DFT results

[r2SCAN on r2SCAN+rVV10 geometries] bare C54-TiSi2(001), C atom (bonded to 3 H and C; C-C 1.50 Å) of intact adsorbed acetylacetone (enol), coverage 0.64 per nm² (remark: the thin slab distorts; the surface is metastable, as it has a lower form; the hole is probably overscreened in this small cell; a charge-transfer final state, so the main line may lie higher): final-state Bader charge of C, including the core-hole charge = -1.12 e, gain in QTAIM electron population of the adsorbate due to the core hole (exaggerates the charge transfer) = 0.41
[r2SCAN+rVV10] bare Cu(111) surface, reaction Hf(OtBu)4 → Hf(OtBu)3* + OtBu* (Hf(OtBu)4 = tetrakis(tert-butoxo)hafnium) at a full inhibitor layer of aniline (bound by aniline → C6H6N* + ½ H2; 5.4 per nm²), less one molecule per cell,, supercell area of 1.48 nm² (remark: not checked against measurements; a surface atom is drawn up, over an unknown barrier; from a constrained structure, not a true saddle; the inhibitors move aside, over an unknown barrier): transition-state energy relative to the separated reactants = 3.49 eV, reaction barrier from the adsorbed state = 4.33 eV, inhibitor-induced shift in transition-state energy (inhibited minus uninhibited surface, each at its best site) = 4.53 eV
[RPBE//rev-vdW-DF2] bond scission of adsorbed AlH(CH3)2 that gives AlH(CH3)* and CH3* on the Al-terminated (110) surface of Al3Ti (remark: this method puts whole depositions too far uphill): ΔrE for separately adsorbed species = -0.09 eV
[r2SCAN+rVV10] a shorted capacitor of polar (Pca21) ZrO2 (001) between N-ended TaN(111) electrodes, 8 cation planes thick, rock-salt TaN strained to fit the film, abrupt single-domain model, polarization counted from cubic fluorite, polarity named as it started, planes counted from the interface that the polarization points away from (remark: not checked against measurements; the film didn't stay uniform, so its phase and any polarization are only the starting ones; an electrode reconstructed): layer-resolved out-of-plane cation–anion polar shift (cation layer 2) = 0.50 Å, layer-resolved out-of-plane cation–anion polar shift (cation layer 3) = 0.51 Å, layer-resolved out-of-plane cation–anion polar shift (cation layer 4) = 0.54 Å, layer-resolved out-of-plane cation–anion polar shift (cation layer 5) = 0.54 Å, layer-resolved out-of-plane cation–anion polar shift (cation layer 6) = 0.55 Å, layer-resolved out-of-plane cation–anion polar shift (cation layer 7) = 0.55 Å
[ωB97M-V//ωB97X-D3(BJ)] gas-phase dissociation tBuCOOH⁺ → (CH3)3CCO + OH⁺, parent molecule: pivalic acid (remark: not checked against measurements): 0 K dissociation energy = 7.76 eV
[r2SCAN-D4//PBE0-D3(BJ)] gas-phase reaction Pb(OtBu)4 → Pb(OH)(OtBu)3 + Me2C=CH2 (remark: not checked against measurements): reaction enthalpy ΔHr at T = 298 K = 75.5 kJ/mol
[r2SCAN on HSE06 geometries] wurtzite aluminum nitride in P6_3mc, hexagonal, defect pair of oxygen incorporated on the nitrogen sublattice and the hydrogen interstitial, charge +1, spin 1/2, about Cs symmetry, nucleus: N with 4 Al at 1.87 to 1.90 Å, 2.33 Å from the atom with the most spin, mean of 2 alike (remark: this charge is never the stable one): e²Qq/h (¹⁴N) = 0.22 MHz, Voronoi spin population of the atom = 0.063 electrons
[r2SCAN ΔSCF on r2SCAN+rVV10 geometries] gaseous tris(dimethylamido)gallium (Ga(NMe2)3), Ga atom (bonded to 3 N), isolated, in vacuum (remark: its lab check passed, but lacked some of these elements): Ga 2p3/2 core-level shift (CLS) from gallium coordinated to 3 C in an isolated GaMe3 molecule = -0.55 eV, initial-state part of the Ga 2p3/2 shift (relative to Ga bonded to 3 C in gaseous GaMe3) = -0.25 eV, final-state (screening) part of the Ga 2p3/2 shift (relative to Ga bonded to 3 C in gaseous GaMe3) = -0.30 eV
[LAK on r2SCAN geometries] amorphous InGaZnO4, Zn atom (bonded to 4 O; 3.13 Å from the defect) at an O vacancy (charge +2; the missing O was bonded to 2 Ga and 1 Zn; nearest metals Ga at 1.6 Å, Zn at 1.9 Å, Zn at 2.5 Å, Ga at 2.8 Å and Zn at 3.1 Å) (remark: such values missed their lab check; a learned potential made the glass; includes a lasting rearrangement of the glass): ⁶⁷Zn quadrupole coupling constant (C_Q) = -9.1 MHz
[ωB97M-V//ωB97X-D3(BJ)] gas-phase dissociation WCl5(NHMe) → WCl5 + NHMe (remark: not checked against measurements): bond strength (BDE, 0 K) = 2.03 eV
[RPBE-D3//r2SCAN+rVV10] pyrrole adsorbed on hydroxylated monoclinic HfO2(-111), with 2.3 terminal OH and 2.3 bridging OH per nm², coverage 0.76 per nm², intact (remark: not checked against measurements): energy of adsorption, negative when adsorption is favorable = -0.92 eV
[r2SCAN+rVV10] otherwise clean Si(001)-2×1, with its top three layers of Ge, reaction Cl* + H* → HCl(g) (recombinative desorption) at neighbouring atoms of two dimers in one row (Ge-Cl and Ge-H), surface supercell of 2.36 nm² (remark: not checked against measurements; a state with two lone dangling bonds may have a lower, spin-polarized form): ΔE_rxn (separated products) = 1.71 eV, surface reaction energy excluding product desorption = 1.27 eV, ΔE_des of the gaseous product = 0.44 eV
[r2SCAN + Boltzmann transport with a constant mean free path] La2Rh3Si5 in Ibam, r2SCAN structure, axes c < a < b (remark: this method missed its lab check; the bands' parts of the mean Hall coefficient nearly cancel, so unequal scattering could change even its sign): normal Hall coefficient at 295 K (low field along a, negative for n-type conduction) = -4.46 ×10⁻¹⁰ m³/C, ordinary low-field Hall coefficient RH for B ∥ b at 295 K (negative for electrons) = -4.14 ×10⁻¹⁰ m³/C, ordinary weak-field Hall coefficient at 295 K with the field along the c axis (negative for electron-like carriers) = -4.34 ×10⁻¹⁰ m³/C, low-field ordinary Hall constant at 295 K, averaged over field directions (positive if hole-like) = -4.31 ×10⁻¹⁰ m³/C
[optB88-vdW//rev-vdW-DF2] an adlayer of atomic P on Mo(110), 1.12 nm² cell (remark: at best metastable in rev-vdW-DF2; a forced packing, past saturation): average formation energy per adsorbate at a coverage of 17.8 nm⁻², relative to gas-phase PH3 and H2 = -0.84 eV
[GGA-PBEsol] wurtzite Zn0.67Mg0.33O with uncompensated vacancies on 2.08% of the O sites, stress-free, one quasi-random Zn32Mg16O47 cell, lowest unconstrained path found for polarization reversal in 48 formula units (remark: not checked against measurements; its saddle is one of uniform reversal): polarization reversal barrier = 58.8 meV per formula unit
[r²SCAN] ZB gallium arsenide, defect pair of arsenic on the gallium site and nitrogen incorporated on the arsenic sublattice, in the q = 0 charge state: Bader charge on a single As atom at 1.5 Å from the defect centre = 0.18 e, mean QTAIM charge q(Ga) of 3 atoms 2.6 Å from the centre of the defect = 0.94 e, mean QTAIM charge q(As) of 3 atoms 3.4 Å from the centre of the defect = -0.50 e, mean QTAIM charge q(As) of 5 atoms 3.9 Å from the centre of the defect = -0.67 e, mean QTAIM charge q(As) of 3 atoms 4.8 Å from the centre of the defect = -0.67 e
[ωB97M-V//ωB97X-D3(BJ)] the gas-phase reaction CH3C(O)OH + Si(OCH3)(OSiH3)3 → CH3OH + Si(OSiH3)3(OC(O)(CH3)), second reactant: a molecular model of a methoxy group; surface modeled: silica (remark: not checked against measurements): H(TS) − H(separated reactants) at 298 K on the singlet (S = 0) surface = 17.6 kJ/mol
[r2SCAN+rVV10] tetragonal (P42/nmc) Hf0.5Zr0.5O2 with Sr on 3.12% of the cation sites and compensating vacancies on 1.56% of the O sites, clamped to the polar phase's (001) plane at +1% biaxial strain, in its own lowest orientation, one quasi-random Zr16Hf15SrO63 cell (remark: not checked against measurements; the tetragonal cell is distorted, and is tetragonal only on average): shortest pseudocubic lattice parameter = 5.089 Å, median of the three pseudocubic lattice parameters = 5.097 Å, longest cell edge in the pseudocubic setting = 5.314 Å
[harmonic transition-state theory on optB88-vdW//rev-vdW-DF2] reaction AlH3(N(CH3)3)* → AlH3* + N(CH3)3* on Al-terminated γ-TiAl(110) (remark: the same calculation in rev-vdW-DF2 missed its lab check on barriers): log10 of the forward rate coefficient in s⁻¹ at 200 °C = 3.2, log10 of the forward rate coefficient in s⁻¹ at 300 °C = 4.9, log10 of the forward rate coefficient in s⁻¹ at 400 °C = 6.1, log10 of the reverse rate constant in s⁻¹ at 300 °C, per site at unit coverages = 5.9, base-10 logarithm of the reactive sticking coefficient at 300 °C = 0.0
[B3LYP-D4/C-PCM] intermediate in the aqueous cleavage of the Si-O bond of Si(OSiH3)3-OH (a cluster model of SiO2) by acetic acid, 3 further explicit waters, etchant at 1 mol/L, associative path; at this point: adduct: Si–O(leaving group) distance = 1.892 Å
[PBEsol + dilute-defect thermodynamics] yttrium monosilicide in Cmcm, orthorhombic, yttrium on the silicon site (remark: not checked against measurements): low-temperature effective formation energy at exact stoichiometry = 4.71 eV
[r²SCAN] ZrO2 in P42/nmc, Cr on Zr's site (remark: this charge state isn't settled): distance between Cr and its nearest neighbor O in the +2 charge state = 1.67 Å, displacement of Cr from the lattice site in charge state +2 = 0.00 Å, distance between Cr and its nearest neighbor O in the +1 charge state = 1.73 Å, displacement of Cr from the lattice site in charge state +1 = 0.00 Å, distance between Cr and its nearest neighbor O in the -4 charge state = 2.06 Å, displacement of Cr from the lattice site in charge state -4 = 0.17 Å
[PBEsol ΔSCF on r2SCAN+rVV10 geometries] dehydrated amorphous SiO2 surface exposing strained silicon atoms and bearing 1.4 free OH groups per square nanometer, C atom (bonded to 2 H, N and C) of intact adsorbed BuNH2, 0.69 nm⁻² coverage (remark: not checked against measurements; one small patch, and a learned potential made the glass; the surface is metastable, as it has a lower form): core-level C 1s binding-energy shift (relative to C bonded to 2 H, N and C in gaseous BuNH2) = 1.17 eV
[r2SCAN+rVV10] amorphous Si36N22C28H54 (SiCN:H, [H] = 39 at.%), reaction Si-CH3 + HCl → Si-Cl + CH4 of one molecule with one Si-CH3 bond, product of attack on Si (linked to 2 N, 2 C) with C leaving (linked to 3 H, 1 Si, at 110°/110°/113° to the bond), for one representative linkage of 1.86 Å (remark: the glass is a bond-switching model): distance of the molecule's chlorine atom from the attacked silicon atom = 2.09 Å
[HSE06 on r2SCAN geometries] amorphous In-Ga-Zn oxide (In:Ga:Zn = 3:1:1), Zn atom (neighbours O at 1.91, 1.94 and 2.04 Å; nearest metal In at 2.79 Å; 1.73 Å from the defect) at an O vacancy (charge +1; the missing O was bonded to 2 In and 2 Zn; nearest metals Zn at 1.7 Å, In at 2.1 Å, Zn at 2.3 Å, In at 2.4 Å and In at 3.8 Å) (remark: a learned potential made the glass; it may ionize in a larger cell; this form is never the stable one in HSE06): s-like net spin within the atom's PAW radius = 0.040 electrons, p component of the local spin magnetization in the PAW sphere = 0.047 electrons, atomic d spin population ρd within the PAW radius = 0.012 electrons
[r²SCAN] tungsten carbide in P-6m2, hexagonal (remark: not checked against measurements): area-normalised bulk conductance in the ballistic limit ([1-210] direction, 300 K) = 0.264 ×10¹⁵ S/m²
[scalar-relativistic r2SCAN] isolated neutral Li–Ne atom pair, lowest electronic state found, unrestricted calculation: ⟨S²⟩(R = 0.25 Å) = 0.75, ⟨S²⟩(R = 0.3 Å) = 0.75, ⟨S²⟩(R = 0.35 Å) = 0.75, ⟨S²⟩(R = 0.4 Å) = 0.75, ⟨S²⟩(R = 0.45 Å) = 0.75, ⟨S²⟩(R = 0.5 Å) = 0.76
[transition-state theory on HSE06-D3(BJ)//r2SCAN+rVV10] amorphous Si3N4 with surface densities of 4.3 NH2 and 4.3 NH per nm², reaction RuO4 → RuO4* (in which the surface's Si-N bond parts) at a full inhibitor layer of 1,2,4-triazole (bound by triazole + NH2* → C2H2N3* + NH3; 3.4 per nm²), less one molecule per cell,, cell footprint 1.16 nm², gas pressure set to 10 Pa (remark: not checked against measurements; from a constrained structure, not a true saddle; its edge-sharing tetrahedra may be unusually reactive; one patch of a glass that a learned potential made; the final products' energy is unknown; the slab has a lower form; with estimated vibrations): log10 of the site-normalised net rate (s⁻¹) at 150 °C, parallel reactions not considered = -27.4, log10 of the site-normalised net rate (s⁻¹) at 250 °C, parallel reactions not considered = -22.0, log10 of the site-normalised net rate (s⁻¹) at 350 °C, parallel reactions not considered = -18.3
[r²SCAN] substitutional Cu on the Ru site in amorphous Ru72B28, mean of the per-site values (remark: not checked against measurements; a learned potential made the glass): substitutional formation energy referenced to bulk Cu and bulk Ru = 0.22 eV
[r2SCAN on r2SCAN+rVV10 geometries] pristine Ru(0001), surface Ru atom (bonded to 9 Ru, and to Cl of the adsorbate; level with the adsorbate-free surface's top heavy atom; one of 2 alike) beside the adsorbed product of the step BCl3 → BCl2* + Cl*, 0.99 nm⁻² coverage (remark: the product may have lower forms): Bader charge on Ru in the ground state = 0.07 e, final-state Bader charge of Ru, including the core-hole charge = -0.21 e
[LDA] rhombohedral PZO in R3c, rhombohedral (remark: not checked against measurements; the cell is polar, so this may be a frozen ferroelectric's response): static dielectric constant κ (at 0 K) = 67.3
[one-shot HSE06 on r2SCAN+rVV10 orbitals and geometries] slab model of the orthorhombic Pca21 HfO2 (001) surface (free-standing, 6 cation layers), polar axis c, 1×2 cell, with 2 × (OH⁻ added on the positive face and H⁺ added on the negative face), doped with 1 Al for Hf and 1 F for O per 52 Å² cell, dopants in the outermost cation layer at the polarization's negative face (remark: the same calculation in r2SCAN+rVV10 missed its lab check): ΔE_seg vs. mid-slab site (< 0 if segregation is favored) = -1.584 eV per Al